Calculations on a Zn atom (bonded to 4 O; 3.37 Å from the defect) at an O vacancy holding one H (charge +1; as H on metal; the missing O was bonded to 1 In, 1 Ga and 1 Zn; nearest metals Ga at 1.8 Å, In at 2.1 Å, Zn at 2.5 Å, Ga at 2.8 Å and Zn at 3.4 Å) in amorphous In-Ga-Zn oxide (In:Ga:Zn = 1:2:1) with r²SCAN (remark: such values missed their lab check; a learned potential made the glass) yield a ⁶⁷Zn quadrupolar coupling constant C_Q of -21.7 MHz and a quadrupole asymmetry parameter η of 0.74.
With r²SCAN, we obtain for a Zn atom (bonded to 4 O; 3.61 Å from the defect) at an O vacancy (charge 0; the missing O was bonded to 2 Ga and 1 Zn; nearest metals Ga at 1.4 Å, Zn at 1.4 Å, Ga at 2.1 Å, Zn at 3.5 Å and Zn at 3.6 Å) in amorphous InGaZnO$_{4}$ quenched at 3 K/ps (remark: such values missed their lab check; a learned potential made the glass) a ⁶⁷Zn quadrupolar coupling constant C_Q of 26.6 MHz and a quadrupole asymmetry parameter η of 0.81.
Calculations on a Zn atom (bonded to 4 O; 3.44 Å from the defect) at interstitial H (charge -1; as H on metal; nearest metals Zn at 1.6 Å, Zn at 1.7 Å, Zn at 3.2 Å, Zn at 3.2 Å and Zn at 3.2 Å) in amorphous Ga-Zn oxide (Ga:Zn = 1:5) with HSE06 on r2SCAN geometries (remark: such values missed their lab check; a learned potential made the glass; usually not the lowest form at this charge) yield a ⁶⁷Zn quadrupolar coupling constant C_Q of -15.0 MHz.
Calculations on a Zn atom (bonded to 3 O at 1.87 to 1.95 Å) in amorphous multicomponent oxide with In, Ga and Zn cations in a mole ratio of 1:3:2 (pristine, quenched model 3) with r2SCAN with semicore states (remark: such values missed their lab check; a learned potential made the glass) yield a ⁶⁷Zn quadrupolar coupling constant C_Q of 46.7 MHz.
With r²SCAN, we obtain for a Zn atom (bonded to 5 O; 3.90 Å from the defect) at an O vacancy holding one H (charge -1; as H on metal; the missing O was bonded to 3 In and 1 Zn; nearest metals In at 1.7 Å, In at 2.1 Å, In at 2.5 Å, In at 2.7 Å and Zn at 3.7 Å) in amorphous In-Ga-Zn oxide (In:Ga:Zn = 3:1:2) (remark: such values missed their lab check; a learned potential made the glass; it may ionize in a larger cell; metals trap two of the electrons, and in HSE06 such forms are almost never as stable as charge +1) a ⁶⁷Zn quadrupolar coupling constant C_Q of -23.2 MHz and a quadrupole asymmetry parameter η of 0.35.
Calculations on a Zn atom (bonded to 4 O at 1.93 to 2.04 Å) in amorphous GaZnO_x (Ga/Zn = 1/1) (pristine, quenched model 1) with r2SCAN with semicore states (remark: such values missed their lab check; a learned potential made the glass) yield a ⁶⁷Zn quadrupolar coupling constant C_Q of 16.7 MHz.
Calculations on a Zn atom (bonded to 4 O; 3.05 Å from the defect) at interstitial H (charge -1; as a hydroxyl; nearest metals Zn at 2.3 Å, In at 2.5 Å, In at 2.6 Å, In at 2.8 Å and In at 2.8 Å) in amorphous InZnO_x (In/Zn = 1/1) with LAK on r2SCAN geometries (remark: such values missed their lab check; a learned potential made the glass; metals trap two of the electrons, and in HSE06 such forms are almost never as stable as charge +1; includes a lasting rearrangement of the glass; the sign means little, as η is near 1) yield a ⁶⁷Zn quadrupolar coupling constant C_Q of 12.7 MHz.
Calculations on a Zn atom (bonded to 4 O; 2.92 Å from the defect) at interstitial H (charge -1; as H on metal; nearest metals Ga at 1.6 Å, Zn at 1.8 Å, Zn at 2.8 Å, Ga at 2.9 Å and Ga at 2.9 Å) in amorphous GaZnO_x (Ga/Zn = 1/2) with LAK on r2SCAN geometries (remark: such values missed their lab check; a learned potential made the glass; usually not the lowest form at this charge) yield a ⁶⁷Zn quadrupolar coupling constant C_Q of 15.3 MHz.
Calculations on a Zn atom (bonded to 4 O at 1.91 to 2.03 Å) in amorphous multicomponent oxide with In, Ga and Zn cations in a mole ratio of 1:1:4 (pristine, quenched model 2) with LAK on r2SCAN geometries (remark: such values missed their lab check; a learned potential made the glass) yield a ⁶⁷Zn quadrupolar coupling constant C_Q of -21.6 MHz.
With LAK on r2SCAN geometries, we obtain for a Zn atom (bonded to 4 O; to 5 O without the defect; 3.49 Å from the defect) at interstitial H (charge +1; as a hydroxyl; nearest metals Zn at 2.2 Å, Zn at 2.5 Å, Zn at 2.5 Å, In at 2.7 Å and Zn at 3.1 Å) in amorphous multicomponent oxide with In, Ga and Zn cations in a mole ratio of 1:1:2 (remark: such values missed their lab check; a learned potential made the glass) a ⁶⁷Zn quadrupolar coupling constant C_Q of -24.5 MHz.
With HSE06 on r2SCAN geometries, we obtain for a Zn atom (bonded to 4 O at 1.88 to 2.02 Å) in amorphous multicomponent oxide with In, Ga and Zn cations in a mole ratio of 1:3:6 (pristine, quenched model 4) (remark: such values missed their lab check; a learned potential made the glass) a ⁶⁷Zn quadrupolar coupling constant C_Q of 14.3 MHz.
Calculations on a Zn atom (bonded to 4 O; 3.47 Å from the defect) at an O vacancy (charge +2; the missing O was bonded to 1 Ga and 2 Zn; nearest metals Zn at 2.4 Å, Zn at 2.5 Å, Ga at 2.7 Å, In at 2.9 Å and Ga at 3.4 Å) in amorphous multicomponent oxide with In, Ga and Zn cations in a mole ratio of 5:1:3 with r²SCAN (remark: such values missed their lab check; a learned potential made the glass) yield a ⁶⁷Zn quadrupolar coupling constant C_Q of 32.5 MHz and a quadrupole asymmetry parameter η of 0.61.
With LAK on r2SCAN geometries, we obtain for a Zn atom (bonded to 4 O; 3.64 Å from the defect) at interstitial H (charge +1; as a hydroxyl; nearest metals Zn at 2.4 Å, Zn at 2.5 Å, Zn at 2.5 Å, Zn at 2.6 Å and Zn at 2.7 Å) in amorphous In-Zn oxide (In:Zn = 1:5) (remark: such values missed their lab check; a learned potential made the glass; includes a lasting rearrangement of the glass) a ⁶⁷Zn quadrupolar coupling constant C_Q of 25.2 MHz.
Calculations on a Zn atom (bonded to 4 O; 3.38 Å from the defect) at an O vacancy holding one H (charge +1; as H on metal; the missing O was bonded to 1 In and 3 Zn; nearest metals Zn at 1.8 Å, In at 2.1 Å, Zn at 2.4 Å, Zn at 2.4 Å and In at 3.6 Å) in amorphous In-Ga-Zn oxide (In:Ga:Zn = 5:1:6) with r²SCAN (remark: such values missed their lab check; a learned potential made the glass) yield a ⁶⁷Zn quadrupolar coupling constant C_Q of 13.1 MHz and a quadrupole asymmetry parameter η of 0.64.
Calculations on a Zn atom (bonded to 4 O at 1.97 to 2.04 Å) in amorphous In-Ga-Zn oxide (In:Ga:Zn = 2:1:1) (defect-free, quenched sample 3) with HSE06 on r2SCAN geometries (remark: such values missed their lab check; a learned potential made the glass) yield a ⁶⁷Zn quadrupolar coupling constant C_Q of 18.5 MHz.
Calculations on a Zn atom (bonded to 5 O at 1.99 to 2.17 Å) in amorphous multicomponent oxide with In, Ga and Zn cations in a mole ratio of 1:4:1 (pristine, quenched model 1) with LAK on r2SCAN geometries (remark: such values missed their lab check; a learned potential made the glass) yield a ⁶⁷Zn quadrupolar coupling constant C_Q of 9.1 MHz.